Q: What does r²SCAN give for IrCdRbI₃BrCl₂ in P1 (remark: doubtful)?
A: The reciprocal of the direction-averaged inverse hole effective mass is 1.971 m₀.

Q: What does r²SCAN give for Sc₂Te₂O₆ClF in Pm?
A: The reciprocal of the direction-averaged inverse hole effective mass is 3.195 m₀.

Task: estimate the r²SCAN+rVV10 result for YPb2BiO6 in C2/m.
Answer: reciprocal of the direction-averaged inverse hole effective mass 1.424 m₀

Q: What does PBEsol+D3(BJ) give for PbLaSbO₆ in P312 (remark: doubtful)?
A: The reciprocal of the direction-averaged inverse hole effective mass is 2.924 m₀.

Task: estimate the M11-L result for AgCuSrSiSSe₃ in P1.
Answer: reciprocal of the direction-averaged inverse hole effective mass 0.753 m₀

Q: What does r²SCAN+D3(BJ)-ATM give for RbScC2S4O2 in P-1 (remark: doubtful)?
A: The reciprocal of the direction-averaged inverse hole effective mass is 1.109 m₀.

Q: What does r²SCAN give for MgRb₂CsI₅ in Immm (remark: doubtful)?
A: The reciprocal of the direction-averaged inverse hole effective mass is 1.477 m₀.

Q: What does EV93 give for In₂NaCl₃ in Immm?
A: The reciprocal of the direction-averaged inverse hole effective mass is 0.680 m₀.

Task: estimate the PBEsol result for AlIn₄P₅ in R3m.
Answer: reciprocal of the direction-averaged inverse hole effective mass 0.173 m₀, shear modulus (VRH average) 34.28 GPa, E_VRH 88.45 GPa, stiffness matrix element C11 122.7 GPa and stiffness matrix element C12 47.34 GPa

Task: estimate the mBJ result for AlPS₃Se in P1 (remark: doubtful).
Answer: reciprocal of the direction-averaged inverse hole effective mass 1.329 m₀

Task: estimate the vdW-DF3-opt2 result for Ba₄SeSH₄ in Cmmm.
Answer: reciprocal of the direction-averaged inverse hole effective mass 1.685 m₀, shear modulus (VRH average) 18.64 GPa, E_VRH 48.20 GPa, maximum phonon frequency at Γ (simulation cell) 912.6 cm-1, Ba₂SeH₂–Ba₂SH₂ mixing energy (I4/mmm endmembers as reference) 3.709 meV per atom and Poisson's ratio (Hill) 0.293

Task: estimate the TM result for MgBeSi2As4 in I-4.
Answer: reciprocal of the direction-averaged inverse hole effective mass 0.272 m₀

Task: estimate the r²SCAN result for HfAg₂Se₃ in Imm2.
Answer: reciprocal of the direction-averaged inverse hole effective mass 0.559 m₀

Q: What does MS-B86bl give for ZnAlAsS in R3m?
A: The reciprocal of the direction-averaged inverse hole effective mass is 0.303 m₀.

Q: What does AM05 give for Sr₂AsCl in R3̄m?
A: The reciprocal of the direction-averaged inverse hole effective mass is 0.600 m₀, the shear modulus (VRH average) is 19.82 GPa, the E_VRH is 49.40 GPa, the stiffness matrix element C11 is 66.53 GPa and the stiffness matrix element C12 is 20.89 GPa.

Q: What does r²SCAN give for SnAgBaNaTe₂S₂ in C2?
A: The reciprocal of the direction-averaged inverse hole effective mass is 0.982 m₀ and the maximum phonon frequency at Γ (simulation cell) is 345.1 cm-1.

Task: estimate the PBEsol result for IrKS₂ in R3̄m.
Answer: reciprocal of the direction-averaged inverse hole effective mass 0.846 m₀, shear modulus (VRH average) 43.49 GPa, E_VRH 109.7 GPa, stiffness matrix element C11 187.9 GPa and stiffness matrix element C12 55.36 GPa

Q: What does LMBJ give for Sr₂Ra₄Se₃S₃ in C2 (remark: doubtful)?
A: The reciprocal of the direction-averaged inverse hole effective mass is 0.826 m₀.

Q: What does PBEsol give for BiSr₂SbO₆ in R3̄?
A: The reciprocal of the direction-averaged inverse hole effective mass is 1.187 m₀, the shear modulus (VRH average) is 41.54 GPa, the E_VRH is 112.2 GPa, the stiffness matrix element C11 is 220.1 GPa and the stiffness matrix element C12 is 108.6 GPa.

Q: What does HLE17 give for Pb₂BaS₃ in P3̄m1 (remark: doubtful)?
A: The reciprocal of the direction-averaged inverse hole effective mass is 0.444 m₀.

Q: What does PBEsol give for Mg₂Pb₂S₃Se in Pmm2?
A: The reciprocal of the direction-averaged inverse hole effective mass is 0.523 m₀.

Q: What does r²SCAN give for Zn₂Cd₄Se₅Te in Cm?
A: The reciprocal of the direction-averaged inverse hole effective mass is 0.281 m₀.

Task: estimate the PBEsol result for TaScCaBaO₆ in F4̄3m (remark: doubtful).
Answer: reciprocal of the direction-averaged inverse hole effective mass 1.279 m₀

Task: estimate the PBEsol result for Al2BP3 in I-4m2.
Answer: reciprocal of the direction-averaged inverse hole effective mass 0.331 m₀

Task: estimate the r²SCAN+D3(BJ) result for ZnYPS in R3̄m.
Answer: reciprocal of the direction-averaged inverse hole effective mass 0.406 m₀

Q: What does mBEEF give for LiHf2N3 in P-3m1 (remark: doubtful)?
A: The reciprocal of the direction-averaged inverse hole effective mass is 0.775 m₀.

Task: estimate the HLE17 result for CaWSe4 in I41/a.
Answer: reciprocal of the direction-averaged inverse hole effective mass 1.238 m₀

Task: estimate the LDA result for Au₃Li₂NaC₆ in R32.
Answer: reciprocal of the direction-averaged inverse hole effective mass 1.871 m₀, shear modulus (VRH average) 23.26 GPa, E_VRH 61.62 GPa, maximum phonon frequency at Γ (simulation cell) 2028 cm-1, LiAuC₂–NaAuC₂ mixing energy (P6̄m2 endmembers as reference) -8.447 meV per atom and Poisson's ratio (Hill) 0.325

Q: What does mTASK give for In₅P₄As in I4̄m2?
A: The reciprocal of the direction-averaged inverse hole effective mass is 0.189 m₀.

Task: estimate the optB88-vdW result for BiMgBaF in P4/nmm.
Answer: reciprocal of the direction-averaged inverse hole effective mass 0.318 m₀

Task: estimate the r²SCAN result for Hg₂Cd₂BeSe₅ in I4̄m2.
Answer: reciprocal of the direction-averaged inverse hole effective mass 0.146 m₀

Q: What does r²SCAN+rVV10 give for GeBiSe3 in R-3?
A: The reciprocal of the direction-averaged inverse hole effective mass is 0.421 m₀.